We ran r2SCAN meta-GGA on an arsenic substitutional on silicon (AsSi) in hexagonal Fe6CSi2 in P-62m (1/6 substitution) and found that its cell parameter a is 6.145 Å, its lattice parameter c is 2.908 Å, its mean dopant–neighbour distance over the 9 closest atoms is 2.422 Å and its volumetric strain based on volume per atom is 0.993 %. When a (100) film of Zn2Ge3O8 (about 10 Å thick (on the ordered crystal's own axes)) is calculated with HSE12s, the ionisation energy is 8.1 eV.